Compound	Symmetry	Method	CIE 1976 lightness	a* value	CIELAB b*	Colour coordinate C* (CIELAB)
Zr3RhPt2Zn2Al	No. 38	r²SCAN	80	-3	6	7